Computed values

lanthanum zirconate (Fd3̄m, no. 227), substitutional hafnium impurity at the lanthanum site, in the growth limit that most favours this defect by r2SCAN with HSE06 band edges (remark: further charges may be stable) => formation energy at the VBM for charge state +1 -3.37 eV, formation energy at the VBM for charge state -1 5.44 eV, formation energy at the VBM for charge state -2 10.27 eV, formation energy at the VBM for charge state -3 14.68 eV